Ga5Al3Se12 (space group R3m) / r2SCAN+rVV10 / volume: 23.0 Å^3/atom
GaBe$_2$Ta$_3$C (space group #227) / GGA-PBEsol / net spin moment: 0.00 Bohr magnetons per atom